Simulation summary

| Formula | Symmetry | Case | Theory | Remark | Result |
|---|---|---|---|---|---|
| W2VB2 | P4/mbm, No. 127 | - | LDA | - | electronic DOS in a window of about ±0.4 eV centered on the Fermi energy 0.471 states/eV per atom |
| Al11RuY | C2/m, No. 12 | substitutional Sc impurity at the Y site, 1 in 4 | HSE06 | - | energy of substitution 0.83 eV |
| SrLaAgIn | - | (110) film, about 8 Å thick | HSE06 | - | calculated band-gap energy 0.00 eV |
| Zn4MgS4Te | R3m, No. 160 | (11-20) face, 7.9 Å film | HISS | - | calculated direct gap E_g,dir 3.309 eV |
| CuRu5WMo | Amm2, No. 38 | - | PBEsol | - | average volume per atom 13.6 Å³/atom |
| GeS | - | N substituting for S in a sheet, 3.7% N | PBEsol | doubtful: a missing or small moment may come from starting with too little spin, or none | vacuum work function 5.92 eV |
| Zn3Mg5 | P6_3/mcm, No. 193 | substitutional Au impurity at the Mg site (8-fold site), 1 in 20 | SCAN+rVV10 | - | electronic DOS in a window of about ±0.4 eV centered on the Fermi energy 0.318 states/eV per atom |
| NbGaF6 | P312 | neutral F vacancy, 24-atom cell, from the pure elements | PBEsol | - | E_form 4.92 eV |